Task: estimate the transition-state theory on optB88-vdW//r2SCAN+rVV10 result for the reaction N-H* + RuO4 → N-RuO3(OH)* (with one of the surface's N pulled off it and onto the Ru in the product's settled form) on aminated monoclinic HfO2(001), with 3.8 bridging NH2 and 3.8 bridging OH per nm² (1.06 nm² cell, gas at 10 Pa) (remark: r2SCAN+rVV10 missed its lab check on sticking probabilities; includes a rearrangement of the surface; the slab has a lower form).
Answer: Arrhenius activation energy of the reaction from the adsorbed state (250 °C) 1.44 eV, log10 of the rate constant of the reaction from the adsorbed state in s⁻¹ (250 °C) 0.2 and log10 of the forward rate per site in s⁻¹, ignoring the reverse reaction (250 °C) -5.5

Q: What does transition-state theory on HSE06-D3(BJ)//r2SCAN+rVV10 give for the reaction C8H18O3P* + H2 → OctPO3H2 + H* at a full inhibitor layer of octylphosphonic acid (bound by OctPO3H2 + OH* → PC8H18O3* + H2O; 4.1 per nm²) on amorphous SiO2 with 4.1 OH per nm² (1.45 nm² cell, gas at 10 Pa) (remark: r2SCAN+rVV10 missed its lab check on layers' densities and losses; one patch of a glass that a learned potential made; the reference surface relaxed to a lower form; the slab has a lower form)?
A: The Arrhenius activation energy of the reaction from the adsorbed state (250 °C) is 1.57 eV, the log10 of the rate constant of the reaction from the adsorbed state in s⁻¹ (250 °C) is -3.7, the log10 of the reverse rate constant in s⁻¹ (250 °C) is 5.8, the Arrhenius activation energy of desorption of the gaseous product (250 °C) is 1.33 eV, the log10 of the rate constant of desorption of the gaseous product in s⁻¹ (250 °C) is 8.7 and the log10 of the reaction probability per collision (250 °C) is -17.4.

Task: estimate the transition-state theory on optB88-vdW//r2SCAN+rVV10 result for the reaction Mo(CO)6 → Mo(CO)5* + CO* at a full inhibitor layer of 1-hexyne (bound by BuCCH → C6H9* + ½ H2; 5.6 per nm²), less one molecule per cell, on clean (100) surface of TiN (10 Pa gas pressure, 1.78 nm² cell) (remark: not checked against measurements; from a constrained structure, not a true saddle; with estimated vibrations).
Answer: Arrhenius activation energy of the reaction from the adsorbed state (250 °C) 1.40 eV, log10 of the rate constant of the reaction from the adsorbed state in s⁻¹ (250 °C) -2.9, log10 of the reverse rate constant in s⁻¹ (250 °C) 7.2 and log10 of the forward rate per site in s⁻¹, ignoring the reverse reaction (250 °C) -8.6